crystal  system  theory  remark  mean energy of the S p level in the valence band (above the valence band edge) [eV]  bottom of the S p level in the valence band (above the valence band edge) [eV]  top of the S p level in the valence band (above the valence band edge) [eV]  filling of the S p level in the valence band [%]  share on S of the S p level in the valence band [%]
InGaZnO$_4$ in the R3m structure with 6.25% S occupancy of the O positions (dopant density 3.1×10²¹ cm⁻³)  crystal with Ga and Zn in separate layers, periodic array of neutral dopants, site beside 1 Ga and 3 Zn, at the undoped r2SCAN lattice, site symmetry 3m, no spin-orbit coupling  LAK on r2SCAN geometries  not checked against measurements; another form is close in energy, and other methods may prefer it  -0.26  -0.61  0.01  100  27